Simulation summary

trigonal K₃ClBr₂ (P3̄m1), at 1.5 gigapascals; DFT (LDA); mean electronic relative permittivity 2.643; long-wavelength refractive index (mean over directions) 1.626; birefringence (extraordinary less ordinary index) -0.003